{"formula": "Co2GeSi", "sg": "Pmn21", "xc": "rSCAN", "electronic density of states near the Fermi level (within about 0.4 eV) [states/eV per atom]": 0.346, "spin polarization near the Fermi level [%]": -17.21, "maximum spin magnetic moment on a single atom [μB]": 0.625}
{"formula": "TaNbW2C2N2", "sg": "#6", "case": "2 + 2 superlattice", "xc": "DFT (PBEsol)", "electronic density of states near the Fermi level (within about 0.4 eV) [states/eV per atom]": 0.135}
{"formula": "Ni2PAs", "sg": "#187", "xc": "DFT (PBE)", "electronic density of states near the Fermi level (within about 0.4 eV) [states/eV per atom]": 0.518}
{"formula": "PdCo4", "sg": "#12", "xc": "optB86b-vdW", "electronic density of states near the Fermi level (within about 0.4 eV) [states/eV per atom]": 1.092, "spin polarization near the Fermi level [%]": -63.84, "maximum spin magnetic moment on a single atom [μB]": 1.691}
{"formula": "PdIr", "sg": "#164", "case": "2 + 2 superlattice", "xc": "DFT (PBE)", "electronic density of states near the Fermi level (within about 0.4 eV) [states/eV per atom]": 1.454}
{"formula": "TaNbSb4", "sg": "#13", "case": "2 + 2 superlattice", "xc": "WC", "electronic density of states near the Fermi level (within about 0.4 eV) [states/eV per atom]": 0.221}
{"formula": "Li2Al3Ag3", "sg": "Pmmn", "case": "2 + 2 superlattice", "xc": "optB86b-vdW", "electronic density of states near the Fermi level (within about 0.4 eV) [states/eV per atom]": 0.287}
{"formula": "Be2Fe2CoNiSi2", "sg": "#115", "case": "1 + 1 superlattice", "xc": "DFT (PBEsol)", "electronic density of states near the Fermi level (within about 0.4 eV) [states/eV per atom]": 0.348}
{"formula": "YTaSiGe", "sg": "#26", "case": "1 + 1 superlattice", "xc": "DFT-LDA", "electronic density of states near the Fermi level (within about 0.4 eV) [states/eV per atom]": 0.356}
{"formula": "InBAl2Sb2As2", "sg": "Pmm2", "xc": "DFT (PBEsol)", "electronic density of states near the Fermi level (within about 0.4 eV) [states/eV per atom]": 0.075}
{"formula": "Ag3Au3InSn", "sg": "#187", "case": "3 + 3 superlattice", "xc": "DFT-LDA", "remark": "doubtful: the average over energy may be far from the value at the Fermi level itself, and can even change the other way", "electronic density of states near the Fermi level (within about 0.4 eV) [states/eV per atom]": 0.300}
{"formula": "Cr3Si-type Nb3Sb", "xc": "PW91", "electronic density of states near the Fermi level (within about 0.4 eV) [states/eV per atom]": 0.612}
{"formula": "FeMoCo3Pt3", "sg": "Pmm2", "case": "2 + 2 superlattice", "xc": "DFT (PBE)", "electronic density of states near the Fermi level (within about 0.4 eV) [states/eV per atom]": 0.964, "spin polarization near the Fermi level [%]": -28.48, "maximum spin magnetic moment on a single atom [μB]": 3.106}
{"formula": "BaSrPt2As2", "sg": "#164", "case": "3 + 3 superlattice", "xc": "DFT-LDA", "remark": "doubtful: differences from other cells or methods may come from unequal k-meshes, smearings or other settings", "electronic density of states near the Fermi level (within about 0.4 eV) [states/eV per atom]": 0.564}
{"formula": "VNbAsP", "sg": "Imm2", "xc": "r2SCAN meta-GGA", "electronic density of states near the Fermi level (within about 0.4 eV) [states/eV per atom]": 0.333}
{"formula": "HfZrV4", "sg": "#51", "case": "2 + 2 superlattice", "xc": "WC", "electronic density of states near the Fermi level (within about 0.4 eV) [states/eV per atom]": 1.798}
{"formula": "ZrTiSi2", "sg": "#11", "case": "2 + 2 superlattice", "xc": "DFT (PBE)", "remark": "doubtful: the average over energy may be far from the value at the Fermi level itself, and can even change the other way", "electronic density of states near the Fermi level (within about 0.4 eV) [states/eV per atom]": 0.368}
{"formula": "TiAlW4", "sg": "#67", "case": "2 + 2 superlattice", "xc": "vdW-DF-cx", "electronic density of states near the Fermi level (within about 0.4 eV) [states/eV per atom]": 0.709}
{"formula": "HfMgZn4", "sg": "#216", "case": "1 + 1 superlattice", "xc": "DFT (PBEsol)", "remark": "doubtful", "electronic density of states near the Fermi level (within about 0.4 eV) [states/eV per atom]": 0.578}
{"formula": "Mg2CdP2", "sg": "#115", "xc": "PBE+D3", "electronic density of states near the Fermi level (within about 0.4 eV) [states/eV per atom]": 0.119}
{"formula": "LaYGe4", "sg": "#191", "case": "1 + 1 superlattice", "xc": "rSCAN", "electronic density of states near the Fermi level (within about 0.4 eV) [states/eV per atom]": 0.474}
{"formula": "ZrNbN2", "sg": "#187", "xc": "r2SCAN meta-GGA", "electronic density of states near the Fermi level (within about 0.4 eV) [states/eV per atom]": 0.381}
{"formula": "AgPt", "sg": "P4/mmm", "case": "1 + 1 superlattice", "xc": "MS2", "remark": "doubtful", "electronic density of states near the Fermi level (within about 0.4 eV) [states/eV per atom]": 0.674}
{"formula": "WC-type NbN", "sg": "P-6m2", "xc": "r2SCAN meta-GGA", "electronic density of states near the Fermi level (within about 0.4 eV) [states/eV per atom]": 0.103}
{"formula": "FePtNi2", "sg": "#25", "xc": "LAK", "electronic density of states near the Fermi level (within about 0.4 eV) [states/eV per atom]": 0.538, "spin polarization near the Fermi level [%]": -60.09, "maximum spin magnetic moment on a single atom [μB]": 3.396}
{"formula": "TaNbCN", "sg": "#51", "case": "1 + 1 superlattice", "xc": "LAK", "electronic density of states near the Fermi level (within about 0.4 eV) [states/eV per atom]": 0.393}
{"formula": "WHfO4", "sg": "#65", "xc": "DFT (PBE)", "electronic density of states near the Fermi level (within about 0.4 eV) [states/eV per atom]": 0.638}
{"formula": "NiCuAl", "sg": "#156", "xc": "r2SCAN meta-GGA", "electronic density of states near the Fermi level (within about 0.4 eV) [states/eV per atom]": 0.556}
{"formula": "NbWS2Se2", "sg": "#6", "case": "1 + 1 superlattice", "xc": "GFN1-xTB (tight binding)", "electronic density of states near the Fermi level (within about 0.4 eV) [states/eV per atom]": 0.507, "Hill-averaged shear modulus G_H [GPa]": 30.56, "Hill-averaged Young's modulus [GPa]": 79.19}
{"formula": "WAl5", "sg": "#182", "xc": "LAK", "electronic density of states near the Fermi level (within about 0.4 eV) [states/eV per atom]": 0.159}
{"formula": "LiAg3", "sg": "#194", "xc": "DFT (PBEsol)", "electronic density of states near the Fermi level (within about 0.4 eV) [states/eV per atom]": 0.291}
{"formula": "Hf3Ti", "sg": "#123", "xc": "DFT (PBE)", "electronic density of states near the Fermi level (within about 0.4 eV) [states/eV per atom]": 1.570}